Simulation summary

According to DFT (PBEsol), $\mathrm{Fe_{Co}}$ in CoPtGe$_{2}$ (space group P2$_{1}$/m, No. 11) (1 of 8 replaced) has a density of states within about 0.4 eV of the Fermi level of 0.377 states/eV per atom.
At the HSE06 hybrid DFT level, $\mathrm{V_{N}}$ (q = 0) in CaPtN (space group P4$_{2}$/mmc, No. 131) (24-atom host supercell) shows a density of states within about 0.4 eV of the Fermi level of 0.200 states/eV per atom.
At the r2SCAN+D3(BJ) level, $\mathrm{Sn_{Ti}}$ (q = 0) in TiSnSe$_{2}$Te$_{2}$ (space group P2/m, No. 10) (24-atom host supercell) shows a density of states within about 0.4 eV of the Fermi level of 0.363 states/eV per atom.
According to HSE06 hybrid DFT, a neutral Ag vacancy in Mg5Ag2Zn (space group Pbam) (32-atom cell) has a density of states within about 0.4 eV of the Fermi level of 0.257 states/eV per atom.
According to HSE06 hybrid DFT, Ti$_{2}$Ta$_{2}$C$_{3}$ (space group P-1, No. 2) has a density of states within about 0.4 eV of the Fermi level of 0.256 states/eV per atom.
At the DFT (PBEsol) level, $\mathrm{V_{C}}$ (q = 0) (site 1 of 3) in Hf$_{4}$NbC$_{5}$ (space group C2/m, No. 12) (30-atom host supercell) (remark: doubtful: it relaxed to a cell whose proportions differ from the given one's by over 8%) shows a density of states within about 0.4 eV of the Fermi level of 0.224 states/eV per atom.
According to HSE06 hybrid DFT, Si substituting for C (site 4 of 4) in Ti4Ta3NbC8 (space group P-1) (1 in 16) has a density of states within about 0.4 eV of the Fermi level of 0.257 states/eV per atom.
At the HSE06 hybrid DFT level, Ca3Sb2P (space group P63) shows a density of states within about 0.4 eV of the Fermi level of 0.131 states/eV per atom.
According to SCAN, HfOsP (space group P31m, No. 157) has a density of states within about 0.4 eV of the Fermi level of 0.425 states/eV per atom.
At the DFT (PBEsol) level, B substituting for C (site 1 of 3) in Nb2V2C3 (space group R3m) (1 in 12) shows a density of states within about 0.4 eV of the Fermi level of 0.597 states/eV per atom.
According to DFT-LDA, Mo$_{2}$As$_{3}$P (space group P1, No. 1) has a density of states within about 0.4 eV of the Fermi level of 0.253 states/eV per atom.
According to DFT (PBEsol), $\mathrm{Cl_{S}}$ (site 2 of 4) in TaMoS$_{2}$Te$_{2}$ (space group P3m1, No. 156) (1 of 12 replaced) has a density of states within about 0.4 eV of the Fermi level of 0.643 states/eV per atom, a net spin moment of the cell of 0.000 μB and a largest spin moment on one atom of 0.000 μB.
According to r2SCAN meta-GGA, V$_{2}$Mn$_{3}$Ru$_{3}$ (space group R3m, No. 160) (remark: doubtful) has a density of states within about 0.4 eV of the Fermi level of 0.679 states/eV per atom, a spin polarisation near the Fermi level of 27.68 % and a largest spin moment on one atom of 3.785 μB.
At the DFT (PBEsol) level, $\mathrm{Bi_{Ge}}$ (9-fold site) in Ca$_{5}$Ge$_{3}$H (space group Fmmm, No. 69) (1 of 12 replaced) shows a density of states within about 0.4 eV of the Fermi level of 0.448 states/eV per atom.
According to mBEEF, HfZrN$_{2}$ (space group P-6m2, No. 187) has a density of states within about 0.4 eV of the Fermi level of 0.246 states/eV per atom.
According to optB88-vdW, $\mathrm{V_{Al}}$ (q = 0) (next to 9 Al, 2 Ca and 1 Rh) in CaRhAl$_{11}$ (space group P-1, No. 2) (26-atom host supercell) has a density of states within about 0.4 eV of the Fermi level of 0.372 states/eV per atom.
According to HSE06 hybrid DFT, $\mathrm{Bi_{Sn}}$ in CrSnO$_{2}$ (space group P6$_{3}$/mmc, No. 194) (1 of 8 replaced) has a density of states within about 0.4 eV of the Fermi level of 0.097 states/eV per atom, a spin polarisation near the Fermi level of -1.19 %, a net spin moment of the cell of 23.73 μB and a largest spin moment on one atom of 2.673 μB.
According to DFT (PBEsol), $\mathrm{C_{N}}$ (next to 1 Hf, 4 Ti and 1 Zr) in HfZrTi$_{3}$N$_{5}$ (space group I4mm, No. 107) (doped with 10% carbon) has a density of states within about 0.4 eV of the Fermi level of 0.383 states/eV per atom.
According to r2SCAN+D3(BJ)+SOC, $\mathrm{H_{N}}$ in delta′-NbN (space group P6$_{3}$/mmc, No. 194) (1 of 18 replaced) has a density of states within about 0.4 eV of the Fermi level of 0.267 states/eV per atom.
According to N12, NiAuSn3 (space group P21/c) has a density of states within about 0.4 eV of the Fermi level of 0.450 states/eV per atom.
At the DFT (PBEsol) level, $\mathrm{Al_{Pt}}$ (q = 0) in CoPt$_{2}$Al$_{4}$ (space group R-3m, No. 166) (28-atom host supercell) shows a density of states within about 0.4 eV of the Fermi level of 0.353 states/eV per atom.
According to HSE06 hybrid DFT, $\mathrm{Sn_{Ti}}$ in C54 TiSi$_{2}$ (1 of 12 replaced) has a density of states within about 0.4 eV of the Fermi level of 0.287 states/eV per atom.
According to r2SCAN+SOC, Au2Ag7Ga2 (space group C2/m) has a density of states within about 0.4 eV of the Fermi level of 0.264 states/eV per atom.
According to DFT (PBEsol), VNbO$_{4}$ (space group C2/m, No. 12) has a density of states within about 0.4 eV of the Fermi level of 0.480 states/eV per atom, a spin polarisation near the Fermi level of 90.81 % and a largest spin moment on one atom of 1.648 μB.